Simulation summary

Compound  Space group  Theory  G [GPa]  Young's modulus of elasticity [GPa]
Sn2YZn  No. 129  r2SCAN  35  88
MnNiO6Rh2  No. 146  r2SCAN+U  102  263
calcite-type BO3Ti  -  PBE  69  183
Ru9Sn4Ti7  No. 82  r2SCAN  105  269
CrO4P  No. 65  r2SCAN+U  166  414
CaCu4As2  R-3m  r2SCAN  22  61
VPd2  Immm  r2SCAN  78  203
CPtV3  No. 221  r2SCAN  138.9  346